DFT results

Task: estimate the ωB97X-D3(BJ) result for gaseous SeH(NEt2)⁺ (doublet, cation of: (diethylamido)hydridoselenium) (remark: the ion is at best metastable).
Answer: distance between the central Se atom and a coordinating H atom 1.471 Å, d(Se–N) 1.780 Å and H-Se-N bond angle 94 deg